{"formula": "Rb2VOF5", "sg": "Imm2", "xc": "r2SCAN+U", "magnetic moment [μB per atom]": 0.00}
{"formula": "Bi2Po3", "sg": "R-3m", "xc": "vdW-DF-cx", "magnetic moment [μB per atom]": 0.00}
{"formula": "ZnBeTe2", "sg": "P-4m2, No. 115", "xc": "DFT (r2SCAN)", "magnetic moment [μB per atom]": 0.00}
{"formula": "FeIr4", "sg": "I4/m, No. 87", "xc": "DFT (r2SCAN)", "magnetic moment [μB per atom]": 0.00}